Calculated properties

r2SCAN+rVV10 gives C6H6FeN3O2S [P-1] a C–H nearest-neighbor distance of 1.08 Å, an O–N nearest-neighbor distance of 1.16 Å, a C–N nearest-neighbor distance of 1.33 Å, a Fe–N nearest-neighbor distance of 1.63 Å and a C–S nearest-neighbor distance of 1.81 Å. r2SCAN+U predicts that monoclinic Zn₃Mn₃O₈ [C2/m] has a magnetization of 0.87 T. r2SCAN meta-GGA predicts that cubic ZrTiCo₂ [Fm3̄m] has a compression modulus of 142 GPa. r2SCAN+rVV10 predicts that orthorhombic Cs₂KLuAs₂ [Ibam] has an absolute value of eQV_zz/h at the potassium nucleus of 5.05 MHz, a highest K NQR frequency of 2.56 MHz, a Vzz at the Lu nucleus of -13.3 ×10²¹ V/m², an EFG asymmetry parameter η at the Lu site of 0.11, an absolute value of eQV_zz/h at the lutetium nucleus of 1118 MHz and a highest Lu NQR frequency of 239 MHz. r2SCAN meta-GGA predicts that orthorhombic Pd₂PtGe [Fmmm] has an absorptive part of the interband relative permittivity at 3 eV of 15 and an absorptive part of the interband relative permittivity at 5 eV of 7.6. r2SCAN meta-GGA predicts that tetragonal ScTiGa₂ [P4/mmm] has a ħω_p of 4.34 eV, a Fermi velocity vF (rms) of 4.32 ×10⁵ m/s, a ρ0λ product of 12.1 ×10⁻¹⁶ Ω m², a ħω_p,min of 3.82 eV, a Drude plasma energy (maximum over directions) of 4.58 eV and a ρλ product along the best axis of 10.5 ×10⁻¹⁶ Ω m². r2SCAN+rVV10 predicts that K2Li2NpSe4 [C2/m] has a cell volume per atom of 25.8 Å^3/atom. r2SCAN meta-GGA predicts that tetragonal CrPd₉Sb₂ [P4/mmm] has a Cr 3d orbital occupancy per atom of 4.8, an occupied Cr 3d band center relative to the Fermi level of -1.53 eV, a Pd 4d orbital occupancy per atom of 9.4, an occupied Pd 4d band center relative to the Fermi level of -2.85 eV, a Sb 5s orbital occupancy per atom of 1.6 and an occupied Sb 5s band center relative to the Fermi level of -9.93 eV.